r²SCAN predicts that the (0 1 5) surface of TlAcSi in Imma has a work function of 3.60 eV.

r2SCAN+rVV10 predicts that the (0001) surface of AuCuBa in P63/mmc has a work function of 2.14 eV.